Computed values

* Au2CuIn (space group Pmmn): HISS N(E) within ~0.2 eV of EF 0.259 states/eV per atom
* AlNi₂Cu₅ (space group C2/m): DFT (r2SCAN) N(E) within ~0.2 eV of EF 0.378 states/eV per atom
* Sc₄AuAg₂Cd (space group R3̄m), +3% [0001] uniaxial strain, lateral dimensions fixed: SG4 N(E) within ~0.2 eV of EF 0.898 states/eV per atom
* ZrV₂N (space group Cmmm), under 10 GPa: DFT (PBEsol) N(E) within ~0.2 eV of EF 0.946 states/eV per atom, mean Fermi velocity ⟨vF⟩ 2.272 10⁵ m/s
* Ge₃S₄Te₂ (space group C2/m): EV93 N(E) within ~0.2 eV of EF 0.186 states/eV per atom
* CdAg₄As₂ (space group R3̄m): hybrid DFT (HSE06) N(E) within ~0.2 eV of EF 0.084 states/eV per atom
* ScHfAu4Si2 (space group Amm2), -2.4% biaxial strain in the (001) plane, other dimensions held: r2SCAN-L N(E) within ~0.2 eV of EF 0.261 states/eV per atom
* Nb₆NiPt (space group Pm3̄): SG4 N(E) within ~0.2 eV of EF 1.132 states/eV per atom, arithmetic mean of the Voigt and Reuss shear moduli 90.24 GPa, isotropic Young's modulus in the Voigt–Reuss–Hill (VRH) scheme 236.9 GPa, elastic stiffness coefficient c11 399.9 GPa, elastic stiffness coefficient c12 116.4 GPa, elastic stiffness coefficient c44 66.16 GPa